DFT results

Formula	Space group	Theory	Result
Sr$_2$Ca$_4$Bi$_3$O$_2$	#139	r2SCAN+rVV10	calculated SOC-corrected band gap 0.00 eV
SrAgSbTe$_3$	#11	r2SCAN+rVV10	smallest silver–silver separation d$_{min}$ 2.86 Å; nearest-neighbour Ag–Te distance 2.89 Å; nearest-neighbour Sb–Te distance 2.99 Å; nearest-neighbour Sr–Te distance 3.35 Å
Ti4MnIr5	P4/mmm	DFT-r2SCAN	enthalpy of formation -0.83 eV atom⁻¹
CeRh$_4$B$_4$	#137	DFT-r2SCAN	Ce-5d N(E$_F$) per eV per Ce atom 0.45; Ce-4f N(E$_F$) per eV per Ce atom 1.89; Rh-4d N(E$_F$) per eV per Rh atom 0.49; B-2p N(E$_F$) per eV per B atom 0.24